Computed values

Q: What does HSE06 give for the neutral barium vacancy in hexagonal BaCuSn in P6<sub>3</sub>/mmc (24-atom supercell, elemental reference states) (remark: doubtful: it includes the strain energy of another functional's geometry)?
A: The E<sub>form</sub> is 3.8 eV.

Task: estimate the r²SCAN+rVV10 result for the neutral potassium vacancy (16-fold site) in orthorhombic K<sub>7</sub>TaAs<sub>4</sub> in Pmn2<sub>1</sub> (24-atom supercell, elemental reference states).
Answer: E<sub>form</sub> 1.2 eV

Task: estimate the HSE06 result for the neutral phosphorus vacancy in monoclinic In<sub>6</sub>P<sub>2</sub>As<sub>3</sub>Sb in P2/m (24-atom supercell, elemental reference states) (remark: doubtful: it includes the strain energy of another functional's geometry).
Answer: E<sub>form</sub> -0.3 eV

Q: What does PET-OMAD-S (machine-learned potential) give for the neutral indium vacancy in tetragonal In<sub>2</sub>AsBi in P-4m2 (32-atom supercell, elemental reference states)?
A: The E<sub>form</sub> is 1.4 eV.

Q: What does r²SCAN+rVV10 give for a neutral titanium interstitial in hexagonal HfTiAsP in P6<sub>3</sub>mc (32-atom supercell, elemental reference states) (remark: doubtful: it includes the strain energy of another functional's geometry)?
A: The E<sub>form</sub> is 1.9 eV.

Task: estimate the BEEF-vdW result for the neutral silver vacancy (next to 6 Ag and 6 Pd) in triclinic Pd<sub>2</sub>Ag<sub>5</sub> in P-1 (supercell of 28 atoms, under silver-rich conditions) (remark: doubtful: it includes the strain energy of another functional's geometry).
Answer: E<sub>form</sub> 0.9 eV

Q: What does SevenNet-0 (machine-learned potential) give for neutral antisite silicon on the germanium sublattice (site 2 of 2) in orthorhombic ordered Sn<sub>0.25</sub>Si<sub>0.25</sub>Ge<sub>0.5</sub> in Pmc2<sub>1</sub> (32-atom supercell, elemental reference states)?
A: The E<sub>form</sub> is 0.2 eV.

Task: estimate the HSE06 result for neutral antisite silver on the tin sublattice in orthorhombic ScAgSnS<sub>4</sub> in Imma (28-atom supercell, elemental reference states) (remark: doubtful: it includes the strain energy of another functional's geometry).
Answer: E<sub>form</sub> 3.4 eV

Q: What does PBEsol give for neutral v(F) in RuNa2F6 in No. 162 (supercell size: 27 atoms, reference: pure elements)?
A: The E<sub>form</sub> is 4.1 eV.

Q: What does PBEsol give for a neutral barium interstitial in orthorhombic BaYAgS<sub>2</sub>Se in Cmcm (36-atom supercell, elemental reference states) (remark: doubtful)?
A: The E<sub>form</sub> is 1.5 eV.

Task: estimate the LDA result for neutral antisite aluminum on the titanium sublattice (15-fold site) in orthorhombic Ti<sub>3</sub>AlO in Cmcm (30-atom supercell, elemental reference states) (remark: doubtful: it includes the strain energy of another functional's geometry).
Answer: E<sub>form</sub> 1.1 eV

Q: What does PET-MAD-S 1.6 (machine-learned potential) give for the neutral calcium vacancy (site 3 of 3) in tetragonal BaCa<sub>6</sub>Mg<sub>2</sub> in P4/mmm (36-atom supercell, elemental reference states)?
A: The E<sub>form</sub> is 1.0 eV.